compound & symmetry & system & functional & bulk modulus B0 [GPa] \\
\hline
tetragonal Ga2PAs & No. 115 & lattice fixed to that of In2PAs & LDA & 22 \\
rhombohedral Hg5S3Se2 & No. 160 & - & PET-MAD-S 1.6 (machine-learned potential) & 50 \\